DFT results

K<sub>2</sub>Na<sub>2</sub>ZrS<sub>3</sub>Se (Cm) by r²SCAN (remark: doubtful: the cells may differ in a second way, such as a distortion that only some of them made, so their differences needn't come from the stated change) => cell volume per atom 35 A^3/atom
hcp Co (P63/mmc), +4.5% shear strain between [1-100] and [0001] by r²SCAN (remark: doubtful: the cells may differ in a second way, such as a distortion that only some of them made, so their differences needn't come from the stated change; without LO-TO splitting) => ω<sub>max</sub>(Γ) 279 cm^-1
Rb2SrIn (P4/mmm) by PBEsol (remark: doubtful) => density of states N(E) averaged over approximately E<sub>F</sub> ± 0.2 eV 1.274 states/eV per atom, Fermi velocity averaged over the Fermi surface 2.481 10⁵ m/s
Pb<sub>2</sub>ZnO<sub>3</sub> (Immm) by PBEsol => lowest zone-center optical phonon frequency (negative if imaginary) -129.8 cm^-1
Sr4Te3 (R-3m), at 2 GPa by r²SCAN => volumetric change -6.309 %
In<sub>2</sub>GaP<sub>2</sub>Sb (P1) by PET-OMAD-S (machine-learned potential) => cell volume per atom 26 A^3/atom
CaPtSiGe<sub>2</sub> (I4mm) by r²SCAN => cell length a 4.378 Å, length of lattice vector c 9.913 Å, ρ 7.140 g/cc, avg. NN distance r<sub>NN</sub> 2.583 Å
Fe<sub>7</sub>Al<sub>2</sub> (P-3m1), +2.4% biaxial strain in the (0001) plane by EAM (force field) => cell volume per atom 13 A^3/atom
Sn<sub>2</sub>STe (R-3m), on the lattice of Pb2STe by r²SCAN => lowest zone-center optical phonon frequency (negative if imaginary) -112.4 cm^-1
Mg<sub>3</sub>Zn<sub>3</sub>Se<sub>5</sub>Te (P3m1) by HSE06 => calculated minimum direct band gap 1.731 eV
MoPd<sub>3</sub> (R-3m), +6.75% shear strain between [1-100] and [11-20] by EAM (force field) => energy difference ΔE with respect to the unstrained lattice 9.439 meV atom⁻¹, shear stress τ 2.983 GPa
Au<sub>2</sub>ZnSnS<sub>4</sub> (I-42m) by vdW-DF3-opt2 => E<sub>f</sub> -0.3 eV/atom
ZnGa<sub>2</sub>SnN<sub>4</sub> (I-4) by PET-OMAD-S (machine-learned potential) => bulk modulus K 161 GPa
rutile tin dioxide (P4<sub>2</sub>/mnm), -1.5% uniaxial strain along [110] by GLLB-SC => calculated minimum direct band gap 3.201 eV; vs observed: SnO2 (P42/mnm): band gap 3.7 eV (n-type)
Mn<sub>2</sub>FeGe (F-43m) by HSE03 => calculated energy gap 0.0 eV
Al4PAs3 (R3m), at 4 GPa by r²SCAN => calculated energy gap 1.6 eV